First-principles data

According to DFT (PBE), NaLiO8Cl2 in Amm2 has a highest zone-center phonon frequency of the computed cell of 1063 cm⁻¹.